Simulation summary

trigonal Pb2NiF6 (P-3); r2SCAN+rVV10; average volume per atom 13.2 Å³/atom